amorphous SiO2 with 4.1×10¹⁴ OH/cm², reaction O-H* + Ru(tmm)(CO)3 → O-Ru(CO)3(tmm·H)* (Ru(tmm)(CO)3 = tricarbonyl(trimethylenemethane)ruthenium) at a full inhibitor layer of trimethoxy(propyl)silane (bound by Si(nPr)(OMe)3 + H* → SiC5H13O2* + CH4O; 2.8 per nm²), less one molecule per cell,, supercell area 1.45 nm², p_gas = 10 Pa / transition-state theory on rev-vdW-DF2//r²SCAN+rVV10 (remark: not checked against measurements; an unconfirmed saddle; one patch of a glass that a learned potential made; the slab has a lower form; with estimated vibrations) / Arrhenius activation energy of the reaction from the adsorbed state at 250 °C 1.47 eV / log10 of the forward rate constant from the adsorbed state (s⁻¹) at 250 °C -2.1 / lg(k_rev/s⁻¹), T = 250 °C 4.8 / lg(rf / s⁻¹) per site, reverse reaction excluded, T = 250 °C -9.1
amorphous HfO2 with 6.7×10¹⁴ OH/cm², reaction O-H* + Hf(OtBu)4 → O-Hf(OtBu)3* + tBuOH (Hf(OtBu)4 = tetrakis(tert-butoxo)hafnium) at a full inhibitor layer of (dimethylamino)trimethylsilane (bound by SiMe3(NMe2) + H* → SiC3H9* + C2H7N; 2.5 per nm²), less one molecule per cell,, supercell area 1.19 nm², p_gas = 10 Pa / transition-state theory on rev-vdW-DF2//r²SCAN+rVV10 (remark: not checked against measurements; crowded by its periodic images; one patch of a glass that a learned potential made; with estimated vibrations) / Arrhenius activation energy of the reaction from the adsorbed state at 250 °C 1.56 eV / log10 of the forward rate constant from the adsorbed state (s⁻¹) at 250 °C -5.1
bare Ru(0001), reaction HfCp(NMe2)3 → C11H22HfN3* + H* (by C-H scission; HfCp(NMe2)3 = (cyclopentadienyl)tris(dimethylamido)hafnium) at a full inhibitor layer of 1,2,4-triazole (bound by triazole → C2H3N3*; 3.8 per nm²), 1.57 nm² cell, gas at 10 Pa / transition-state theory on r²SCAN+rVV10 (remark: not checked against measurements; with estimated vibrations) / Arrhenius activation energy of the reaction from the adsorbed state at 250 °C 0.87 eV / log10 of the pre-exponential factor for the reaction from the adsorbed state in s⁻¹ at 250 °C 8.4 / log10 of the forward rate constant from the adsorbed state (s⁻¹) at 250 °C -0.1 / lg(k_rev/s⁻¹), T = 250 °C 11.0 / lg of the reactive collision probability at the surface at 250 °C -10.8
bare (111) face of copper, reaction HfCp(NMe2)3 → C11H22HfN3* + H* (by C-H scission; HfCp(NMe2)3 = (cyclopentadienyl)tris(dimethylamido)hafnium) at a full inhibitor layer of 1,2,4-triazole (bound by triazole → C2H2N3* + ½ H2; 5.4 per nm²), less one molecule per cell,, supercell area 1.48 nm², p_gas = 10 Pa / transition-state theory on optB88-vdW//r²SCAN+rVV10 (remark: not checked against measurements; the inhibitors move aside, over an unknown barrier; with estimated vibrations) / Arrhenius activation energy of the reaction from the adsorbed state at 250 °C 0.77 eV / log10 of the forward rate constant from the adsorbed state (s⁻¹) at 250 °C 5.7 / lg(k_rev/s⁻¹), T = 250 °C 5.8 / lg of the reactive collision probability at the surface at 250 °C -0.1
a-Si3N4 with an areal density of 4.3 per nm² for NH2 and 4.3 per nm² for NH, reaction N-H* + Ru(EtCp)(dmpd) → N-Ru(EtCp)* + Hdmpd (Ru(EtCp)(dmpd) = (2,4-dimethylpentadienyl)(ethylcyclopentadienyl)ruthenium) at a full inhibitor layer of acetic acid (bound by AcOH + NH2* → C2H3O2* + NH3; 4.3 per nm²), less one molecule per cell,, supercell area 1.16 nm², p_gas = 10 Pa / transition-state theory on HSE06-D3(BJ)//r²SCAN+rVV10 (remark: not checked against measurements; from a constrained structure, not a true saddle; its edge-sharing tetrahedra may be unusually reactive; one patch of a glass that a learned potential made; the slab has a lower form; with estimated vibrations) / Arrhenius activation energy of the reaction from the adsorbed state at 250 °C 3.22 eV / log10 of the forward rate constant from the adsorbed state (s⁻¹) at 250 °C -16.7 / lg(k_rev/s⁻¹), T = 250 °C 5.3 / lg of the reactive collision probability at the surface at 250 °C -26.4
bare (110) face of molybdenum, reaction Hf(NMe2)4 → C8H23HfN4* + H* (by C-H scission; Hf(NMe2)4 = tetrakis(dimethylamido)hafnium) at a full inhibitor layer of trimethoxy(propyl)silane (bound by Si(nPr)(OMe)3 → SiC5H13O2* + CH2O* + ½ H2; 2.0 per nm²), less one molecule per cell,, supercell area 1.54 nm², p_gas = 10 Pa / transition-state theory on optB88-vdW//r²SCAN+rVV10 (remark: not checked against measurements; with estimated vibrations) / Arrhenius activation energy of the reaction from the adsorbed state at 250 °C 0.37 eV / log10 of the forward rate constant from the adsorbed state (s⁻¹) at 250 °C 9.6 / lg(k_rev/s⁻¹), T = 250 °C 2.6 / lg of the reactive collision probability at the surface at 250 °C -4.0
bare (110) face of tungsten, reaction [C2H3O2]* + Mo(MeCp)(CO)2(NO) → [C2H3O2]Mo(MeCp)(CO)(NO)* + CO (Mo(MeCp)(CO)2(NO) = dicarbonyl(methylcyclopentadienyl)(nitrosyl)molybdenum) at a full inhibitor layer of acetic acid (bound by AcOH → C2H3O2* + ½ H2; 7.4 per nm²), supercell area 1.48 nm², p_gas = 10 Pa / transition-state theory on optB88-vdW//r²SCAN+rVV10 (remark: not checked against measurements; an unconfirmed saddle; with estimated vibrations) / Arrhenius activation energy of the reaction from the adsorbed state at 250 °C 1.63 eV / log10 of the forward rate constant from the adsorbed state (s⁻¹) at 250 °C -6.8 / lg(k_rev/s⁻¹), T = 250 °C 9.1 / lg of the reactive collision probability at the surface at 250 °C -19.5
hydroxylated m-ZrO2(-111) surface (4.5 bridging OH/nm²), reaction O-H* + SiMe2(NMe2)2 → O-SiMe2(NMe2)* + HNMe2 (SiMe2(NMe2)2 = bis(dimethylamino)dimethylsilane), supercell area 1.33 nm², p_gas = 10 Pa / transition-state theory on ωB97M-V//r²SCAN+rVV10 (remark: r2SCAN+rVV10 missed its lab check on sticking probabilities; includes a rearrangement of the surface) / Arrhenius activation energy of the reaction from the adsorbed state at 250 °C 1.15 eV / log10 of the forward rate constant from the adsorbed state (s⁻¹) at 250 °C 2.5